transition-state theory on r2SCAN+rVV10 predicts that H2 adsorbed on a full inhibitor layer of butylphosphonic acid (bound by BuPO3H2 → PC4H10O3* + ½ H2; 5.7 per nm²) on bare Ru(0001) (1.57 nm² cell, gas at 10 Pa) (remark: this method missed its lab check on layers' densities and losses; includes a rearrangement of the surface) has a log₁₀ of the equilibrium fractional surface coverage of the undissociated molecule at 250 °C, reactions excluded of -9.3. transition-state theory on r2SCAN+rVV10 predicts that HfI4 adsorbed on a full inhibitor layer of butylphosphonic acid (bound by BuPO3H2 → PC4H10O3* + ½ H2; 5.4 per nm²) on bare W(110) (1.48 nm² cell, gas at 10 Pa) (remark: not checked against measurements; with estimated vibrations) has a log₁₀ of the equilibrium fractional surface coverage of the undissociated molecule at 250 °C, reactions excluded of -9.0. transition-state theory on HSE06-D3(BJ)//r2SCAN+rVV10 predicts that bis(ethylcyclopentadienyl)ruthenium adsorbed on a full inhibitor layer of HCOOH (bound by HCOOH + NH2* → CHO2* + NH3; 4.3 per nm²), less one molecule per cell, on non-crystalline Si₃N₄ with 4.3 surface NH₂ and 4.3 surface NH per square nanometer (1.16 nm² slab cell, gas phase at 10 Pa) (remark: not checked against measurements; crowded by its periodic images; one patch of a glass that a learned potential made; the slab has a lower form; with estimated vibrations) has a log₁₀ of the equilibrium fractional surface coverage of the undissociated molecule at 250 °C, reactions excluded of -4.5. transition-state theory on r2SCAN+rVV10 predicts that MoO2Cl2 adsorbed on a full inhibitor layer of methanethiol (bound by MeSH + OH* → CH3S* + H2O; 4.5 per nm²), less one molecule per cell, on a-Al₂O₃ (7.2 OH/nm²) (1.11 nm² slab cell, gas phase at 10 Pa) (remark: not checked against measurements; one patch of a glass that a learned potential made; the slab has a lower form; with estimated vibrations) has a log₁₀ of the equilibrium fractional surface coverage of the undissociated molecule at 400 °C, reactions excluded of -4.7.